r²SCAN+rVV10 run on amorphous SiO2 with 4.1 OH per nm², gain peak (mostly the O-H stretch of weakly hydrogen-bonded OH bonded to Si) in the infrared difference spectrum (after less before, reacting groups only, field normal to the surface, 20 cm-1 line width) of the step O-H* + O-MoCl4* → (O)2MoCl3* + HCl (earlier: MoCl5 binds at O-H and loses Cl as HCl), 1.5 nm² cell (remark: such values missed their lab check in r2SCAN+rVV10; one small patch, and a learned potential made the glass; the product may have lower forms) finished: harmonic wavenumber = 3697 cm-1